Calculated properties

copper [Fm-3m, no. 225], Si solute atom at the (100) surface, surface: vicinal (9 -1 1), unreconstructed, step direction: [011], terrace width: 11.4 Å, line density: 1 Si per 7.6 Å of step, site: terrace center, top layer, substituting Cu by PBEsol (remark: converged only to about 0.04 eV) => change in the work function from the clean surface's 0.03 eV